Mn2FeGe5 (P-4n2, tetragonal), temperature: 600 K
functional: r2SCAN
remark: metallic, and in good metals electrons carry most of the heat; the lattice part leaves out scattering by electrons, so may be too high
lattice thermal conductivity within one 100 nm grain (a): 1.3 W/(m K)
lattice thermal conductivity within one 100 nm grain (b): 1.3 W/(m K)
lattice thermal conductivity within one 100 nm grain (c): 0.95 W/(m K)

zinc titanium nitride (I-42d, tetragonal), temperature: 300 K
functional: r2SCAN
lattice thermal conductivity within one 100 nm grain (a): 11 W/(m K)
lattice thermal conductivity within one 100 nm grain (b): 11 W/(m K)
lattice thermal conductivity within one 100 nm grain (c): 12 W/(m K)

indium(III) selenide (R-3c, rhombohedral), temperature: 600 K
functional: r2SCAN+rVV10
lattice thermal conductivity within one 100 nm grain (a): 0.91 W/(m K)
lattice thermal conductivity within one 100 nm grain (b): 0.91 W/(m K)
lattice thermal conductivity within one 100 nm grain (c): 0.96 W/(m K)

cupric oxide (P4_2/mmc, tetragonal), temperature: 600 K
functional: r2SCAN
lattice thermal conductivity within one 100 nm grain (a): 18 W/(m K)
lattice thermal conductivity within one 100 nm grain (b): 18 W/(m K)
lattice thermal conductivity within one 100 nm grain (c): 11 W/(m K)

Ba4PdP2 (I-42d, tetragonal), temperature: 600 K
functional: r2SCAN+rVV10
lattice thermal conductivity within one 100 nm grain (a): 0.57 W/(m K)
lattice thermal conductivity within one 100 nm grain (b): 0.57 W/(m K)
lattice thermal conductivity within one 100 nm grain (c): 0.69 W/(m K)

Zn5Al2S8 (I-4m2), at 600 K
functional: r2SCAN
lattice thermal conductivity within one 100 nm grain (a): 2.8 W/(m K)
lattice thermal conductivity within one 100 nm grain (b): 2.8 W/(m K)
lattice thermal conductivity within one 100 nm grain (c): 3.0 W/(m K)

Zr9S2 (I4_1/amd, tetragonal), temperature: 600 K
functional: r2SCAN
remark: metallic, and in good metals electrons carry most of the heat; the lattice part leaves out scattering by electrons, so may be too high
lattice thermal conductivity within one 100 nm grain (a): 1.9 W/(m K)
lattice thermal conductivity within one 100 nm grain (b): 1.9 W/(m K)
lattice thermal conductivity within one 100 nm grain (c): 1.5 W/(m K)

BaGa2SiSe6 (P1, triclinic), temperature: 600 K
functional: r2SCAN+rVV10
lattice thermal conductivity within one 100 nm grain (a): 0.44 W/(m K)
lattice thermal conductivity within one 100 nm grain (b): 0.49 W/(m K)
lattice thermal conductivity within one 100 nm grain (c): 0.45 W/(m K)

double perovskite neodymium magnesium titanate, temperature: 600 K
functional: r2SCAN
lattice thermal conductivity within one 100 nm grain (a): 2.4 W/(m K)
lattice thermal conductivity within one 100 nm grain (b): 2.0 W/(m K)
lattice thermal conductivity within one 100 nm grain (c): 2.4 W/(m K)

FeScTeO6 (P4_2nm, tetragonal), temperature: 300 K
functional: r2SCAN+U
lattice thermal conductivity within one 100 nm grain (a): 8.6 W/(m K)
lattice thermal conductivity within one 100 nm grain (b): 8.6 W/(m K)
lattice thermal conductivity within one 100 nm grain (c): 8.0 W/(m K)

AsP3 (Cm, monoclinic), temperature: 600 K
functional: r2SCAN+rVV10
lattice thermal conductivity within one 100 nm grain (a): 2.7 W/(m K)
lattice thermal conductivity within one 100 nm grain (b): 14 W/(m K)
lattice thermal conductivity within one 100 nm grain (c): 7.9 W/(m K)

CuPtF6 (P-1, triclinic), temperature: 300 K
functional: r2SCAN
lattice thermal conductivity within one 100 nm grain (a): 2.6 W/(m K)
lattice thermal conductivity within one 100 nm grain (b): 2.5 W/(m K)
lattice thermal conductivity within one 100 nm grain (c): 2.6 W/(m K)